We ran transition-state theory on HSE06-D3(BJ)//r²SCAN+rVV10 on the ligand transfer F* + SiCl2(CH3)2 → Cl* + SiFCl(CH3)2, which hands Cl to a top Ga atom (originally bonded to 5 F) on GaF$_3$ (amorphous) (surface unit cell of 1.39 nm²) (remark: r2SCAN+rVV10 missed its lab check on barriers; one site of one small amorphous model) and found that its log10 of the rate of crossing the barrier in s⁻¹ (from the gas at 1 Torr, per free site, 150 °C) is 2.3, its log10 of the rate of crossing the barrier in s⁻¹ (from the gas at 1 Torr, per free site, 250 °C) is 1.9, its log10 of the rate of crossing the barrier in s⁻¹ (from the gas at 1 Torr, per free site, 350 °C) is 1.6, its log10 of the rate constant of crossing the barrier in s⁻¹ (from the adsorbed state, 150 °C) is 8.7, its log10 of the rate constant of crossing the barrier in s⁻¹ (from the adsorbed state, 250 °C) is 9.4 and its log10 of the rate constant of crossing the barrier in s⁻¹ (from the adsorbed state, 350 °C) is 9.8.
When Li on Al's site in InAl3As4 (P-43m) (an ordered alloy) is calculated with HSE06 (remark: a further charge may be stable), the highest stable charge is 0.00 e and the lowest stable charge is -2 e.
We ran rev-vdW-DF2 on the reaction NiCp(NO)* → Ni(Cp)* + NO* on Al/Ni-terminated NiAl(110) precovered with 4.3 C2H5 per nm² (0.94 nm² cell) (remark: the barrier may be too high, as the path starts above the reactants' lowest state; the layer rearranges into a higher form than its reference, and a lower one may exist) and found that its Ni-N distance in the transition state (breaking bond) is 2.56 Å, its magnitude of the transition state's imaginary frequency (rigid slab) is 134 cm-1, its net Bader charge on the adsorbate in the transition state is -1.82 e and its zero-point correction to the forward barrier is -0.05 eV.
When an O atom (bonded to 3 In; 2.70 Å from the defect) at interstitial H (charge -1; as H on metal; nearest metals In at 1.9 Å, In at 2.8 Å, In at 2.8 Å, In at 3.1 Å and In at 3.5 Å) in In$_2$O$_3$ in the amorphous state is calculated with HSE06 on r²SCAN geometries (remark: such values missed their lab check; a learned potential made the glass; usually not the lowest form at this charge), the quadrupole coupling C_Q of ¹⁷O is 6.11 MHz.
When the band of the rock of CH3 bonded to C (mixed with the N-C stretch of CH2 bonded to C and N; C-C stretch of CH3 bonded to C; the 3rd highest in wavenumber of 4 such; one mode per cell) at the reacting site after the step O-H* + Hf(NEtMe)4 → O-Hf(NEtMe)3* + HNEtMe on a-SiO$_2$ surface at a coverage of 4.1 OH/nm² (1.5 nm² supercell) is calculated with rev-vdW-DF2 (remark: not checked against measurements; one small patch, and a learned potential made the glass; the product may have lower forms), the infrared intensity (per cell, field normal to the surface) is 4.4 km/mol.
We ran rev-vdW-DF2 on MoCp2Cl2 adsorbed on Mo(110) precovered with 11.4 H per nm² (1.75 nm² surface supercell) (remark: this method missed its lab check on clean surfaces; an adsorbed state may be short-lived) and found that its adsorption energy (negative if bound) is -2.32 eV.
We ran ωB97M(2) with measured sublimation enthalpies on the reaction Ni(Me-amd)2(g) + 8 O3(g) → Ni(s) + 4 CO2(g) + 4 HCN(g) + 7 H2(g) + 8 O2(g) (Me-amd: N,N'-dimethylacetamidinate) (remark: the same calculation in ωB97M-V missed its lab check) and found that its reaction enthalpy at 298 K is -26.02 eV.
We ran HSE06-D3(BJ)//r²SCAN+rVV10 with a ωB97M-V cluster correction on the etch step H(g) → H (on its neighbour Si), with the surface's Si-Si parted (the first reaction of H• near the Si-Si back bond of (*Ge)(*GeCl)(*Si)SiCl) on 2×1-reconstructed Si$_{0.5}$Ge$_{0.5}$(100) surface, one Cl per dimer atom (surface unit cell of 1.22 nm²) (remark: not checked against measurements; one random arrangement of the alloy) and found that its adsorption energy before reaction (negative if bound) is -0.02 eV and its reaction energy (from the separated reactants to the product) is -0.96 eV.
When the N-P pair (N$_{\mathrm{O}}$–P$_{\mathrm{Si}}$) in zircon (ZrSiO$_4$) (charge +1, spin 1/2, about Cs symmetry, nucleus: O with 1 P at 1.54 Å and 2 Zr at 2.24 to 2.37 Å, 2.65 Å from the atom with the most spin, mean of 2 alike) is calculated with HSE06, the isotropic ¹⁷O hyperfine coupling a is -3.08 MHz, the axial ¹⁷O hyperfine coupling b (A∥ = a + 2b) is -5.42 MHz, the quadrupole coupling eQVzz/h of ¹⁷O is -5.33 MHz, the field-gradient asymmetry η is 0.41, the net spin on the atom (in its Voronoi cell) is 0.027 electrons and the net s spin on the atom (in its PAW sphere) is 0.001 electrons.
When an N atom (in C8H25N4Sn; bonded to 2 C and Sn; accepting an H bond from O) of reacted Sn(NMe2)4 (turned into C8H25N4Sn (with H from the slab, on Hf and O)) on hydroxylated monoclinic HfO$_2$(001) surface (7.6 bridging OH/nm²) (areal coverage of 0.95 per square nanometer) is calculated with r²SCAN ΔSCF on r²SCAN+rVV10 geometries (remark: not checked against measurements; other products may be lower), the core-level N 1s binding-energy shift (relative to N bonded to 2 C and Sn in gaseous Sn(NMe2)4) is -0.07 eV, the initial-state part of the N 1s shift (relative to N bonded to 2 C and Sn in gaseous Sn(NMe2)4) is 0.87 eV and the final-state (screening) part of the N 1s shift (relative to N bonded to 2 C and Sn in gaseous Sn(NMe2)4) is -0.94 eV.
When the reaction Si-O + HBr → Si-Br + H-O of one molecule with one Si-O bond in MgSiO$_3$ in the amorphous state (at the bond with the most stable TS found) is calculated with PBE0-D3(BJ) on r²SCAN+rVV10 geometries (remark: barely checked against measurements; a learned potential made the glass; probably about 0.2 eV too low, to judge by coupled cluster on molecules; the search is unsure in glasses with a metal; the molecule may have easier ways to react; a higher saddle may lie on the way; includes the molecule's move from another atom, where it may react more easily), the activation barrier (from the molecule's lowest state beside the bond) is 0.04 eV.
When the Mg-Sn pair (Mg$_{\mathrm{C}}$–Sn$_{\mathrm{C}}$) in cubic diamond (carbon) (q = -1, S = 1/2, approximately C1 symmetry) is calculated with HSE06, the net spin on all the C atoms is 0.98 electrons, the net spin on all the Mg atoms is 0.02 electrons and the net spin on all the Sn atoms is 0.01 electrons.
We ran transition-state theory on HSE06-D3(BJ)//r²SCAN+rVV10 on the ligand transfer F* + BBr3 → Br* + BFBr2, which hands Br to a top Sc atom (originally bonded to 5 F) on fivefold site of ScF$_3$(100) (surface unit cell of 1.62 nm²) (remark: r2SCAN+rVV10 missed its lab check on barriers; a higher saddle may lie on the way; a lower path may exist; the products lie above the transition state; the saddle covers only a later part of the step) and found that its log10 of the rate constant of crossing the barrier in s⁻¹ (from the adsorbed state, 150 °C) is 8.8, its log10 of the rate constant of crossing the barrier in s⁻¹ (from the adsorbed state, 250 °C) is 9.5 and its log10 of the rate constant of crossing the barrier in s⁻¹ (from the adsorbed state, 350 °C) is 10.1.
We ran r2SCAN on diffusion of the interstitial N along the coincidence interface of Al3Sc(111) with Ru(0001) (surface cell ratio 3:13, misorientation 16.1°, Ru strain ε1 = 2.7%, ε2 = 2.7%) (remark: this method missed its lab check; an idealized interface) and found that its migration barrier (along [10-1]) is 1.05 eV, its migration barrier (along [-12-1]) is 1.05 eV, its migration barrier in the easiest direction minus the bulk's is -0.01 eV and its migration barrier in the easiest direction minus the bulk's, plus the segregation energy is -0.70 eV.
We ran PBEsol on HSE06 geometries on Te on Si's site next to interstitial F in diamond cubic Si (Fd-3m) (charge 0, spin 1/2, about C3v symmetry, nucleus: Te with 4 Si at 2.61 to 2.90 Å, part of the defect, 2.61 Å from the atom with the most spin) (remark: the cell is far too small for this state; sensitive to the k-mesh) and found that its net spin on the atom (in its Voronoi cell) is 0.031 electrons.
We ran rev-vdW-DF2 on the reaction Si$_2$H$_6$* → SiH$_3$SiH$_2$* + H* on Ni-terminated δ-Ni$_2$Si(100) (axes b < a < c) precovered with 2.9 PF$_3$ per nm² (1.05 nm² surface supercell) (remark: not checked against measurements; the layer rearranges into a higher form than its reference, and a lower one may exist; it may split as it lands) and found that its reaction energy (each species adsorbed separately) is -0.17 eV.